Within HISS, monoclinic CsRb2NbSe3Te (No. 8) (uniaxial [010] strain of +3%, laterally clamped) is found to have a lowest optical phonon at the zone centre (negative if imaginary) of 23.42 cm⁻¹. Within DFT-PBEsol, LaZnGa (P4/nmm) is found to have a lowest optical phonon at the zone centre (negative if imaginary) of 83.61 cm⁻¹, a resistivity from phonons at 300 K (in the basal plane) of 35.09 μΩ cm, a resistivity from phonons at 300 K (along c) of 141.6 μΩ cm, an electron-phonon coupling constant λ of 0.507 and an electrons' mean free path at 300 K of 6.041 nm. Rh (R-3m) was studied in hybrid DFT (HSE06), where its lowest optical phonon at the zone centre (negative if imaginary) equals 111.9 cm⁻¹. Cu2HgPbS4 (I-42m) was studied in DFT-PBEsol, where its lowest optical phonon at the zone centre (negative if imaginary) equals 47.51 cm⁻¹. Within MACE-MPA-0 (machine-learned potential), tetragonal Ag2Cu2InSn (No. 107) (at the lattice parameters of Pd2Cu2InSn) is found to have a lowest optical phonon at the zone centre (negative if imaginary) of 60.02 cm⁻¹. trigonal Ba3HfZrTiO9 (No. 156) ((0001) in-plane biaxial strain of +2%, no out-of-plane cell relaxation) was studied in DFT-PBEsol, where its lowest optical phonon at the zone centre (negative if imaginary) equals 54.82 cm⁻¹. tetragonal Ca2CdNSb (No. 123) was studied in DFT-PBEsol, where its lowest optical phonon at the zone centre (negative if imaginary) equals 41.13 cm⁻¹. rhombohedral COSe (No. 160) was studied in PET-OMat-S+D3(BJ) (machine-learned potential), where its lowest optical phonon at the zone centre (negative if imaginary) equals 98.78 cm⁻¹. Ag2Pb2S3 (C2/m) (on the lattice of Na2Pb2S3) was studied in DFT (r2SCAN), where its lowest optical phonon at the zone centre (negative if imaginary) equals -68.23 cm⁻¹. Within DFT (r2SCAN), trigonal Zr3NbGa2N2 (No. 156) (at the lattice parameters of Ti3NbGa2N2) is found to have a lowest optical phonon at the zone centre (negative if imaginary) of 94.84 cm⁻¹. hexagonal niobium diboride (NbB2) (No. 194) was studied in DFT (r2SCAN), where its lowest optical phonon at the zone centre (negative if imaginary) equals 119.0 cm⁻¹. rhombohedral ordered In0.5Al0.5P0.5Sb0.5 (No. 160) (ε_[1-100] = +1.2%, uniaxial) was studied in DFT (r2SCAN), where its lowest optical phonon at the zone centre (negative if imaginary) equals 33.04 cm⁻¹. GeAsSe (Pnna) (+2.25% uniaxial strain along [010]) was studied in PET-OMat-S+D3(BJ) (machine-learned potential), where its lowest optical phonon at the zone centre (negative if imaginary) equals 18.44 cm⁻¹. orthorhombic tantalum carbide (TaC) (No. 63) (at the lattice parameters of TaB) was studied in DFT (r2SCAN), where its lowest optical phonon at the zone centre (negative if imaginary) equals -119.4 cm⁻¹. α-quartz germanium dioxide (-1.5% (0001) biaxial strain) was studied in PET-OMAD-S (machine-learned potential), where its lowest optical phonon at the zone centre (negative if imaginary) equals 118.7 cm⁻¹. Within DFT-PBEsol, Sr6SiGeO2 (Imm2) (at 1 GPa) is found to have a lowest optical phonon at the zone centre (negative if imaginary) of 13.93 cm⁻¹.